| Formula | Space group | Functional | Average volume per atom [Å3/atom] |
|---|---|---|---|
| WVS4 | P-6m2 | PBE+D3(BJ) | 17 |